First-principles data

P63/mmc La(0001) on P42/mnm TiO2(110) by r²SCAN+rVV10 (remark: this method failed a lab check: work of separation) → W_sep 2.91 J/m^2